With r2SCAN+U, we obtain for Mn2AlSbO6 in R3 a magnetic moment of 0.0 μB/atom.

With r2SCAN, we obtain for CsVTeO6 in Imma, No. 74 a magnetic moment of 0.0 μB/atom.

With r2SCAN+rVV10, we obtain for AuTe2I in Pmma, No. 51 a magnetic moment of 0.0 μB/atom.

Calculations on CuHgSeCl in Pbam, No. 55 with r2SCAN+rVV10 yield a magnetic moment of 0.0 μB/atom.

With r2SCAN, we obtain for Lu2U3O10 in C2/m, No. 12 a magnetic moment of 0.3 μB/atom.

Calculations on Y3TiSb5 in P63/mcm, No. 193 with r2SCAN+rVV10 yield a magnetic moment of 0.0 μB/atom.

With PBE, we obtain for NaIn2GaF6 in Fm-3m, No. 225 a magnetic moment of 0.0 μB/atom.

With r2SCAN+U, we obtain for PbFe2O4 in R-3 a magnetic moment of 0.0 μB/atom.